DFT results

## Ca<sub>3</sub>NF<sub>3</sub> (Pm-3m, No. 221)
LDA results
calculated smallest direct gap: 1.916 eV